{"compound": "the coincidence interface of C54 TiSi2(001) with Ta-terminated WC-type TaN(0001)", "system": "matched at 7:19 surface cells, rotated by 4.2°, TaN strained by -1.2% and -1.8%, with a the shortest axis and c the longest", "method": "r2SCAN+rVV10", "remark": "not checked against measurements; an idealized interface", "work of separation for cohesive failure in the TiSi2, leaving its interfacial layer bonded to the other side [J/m²]": 3.37}